Computed values

We ran PBEsol on the Zn-decorated Σ7(321)/[-111] STGB in fcc-Ir (segregant areal density 1.21 nm^-2) (remark: the same calculation in r2SCAN missed its lab check) and found that its lowest segregation energy E<sub>seg</sub>,min with respect to the most stable solute site in bulk Ir (negative if bound) is -0.20 eV.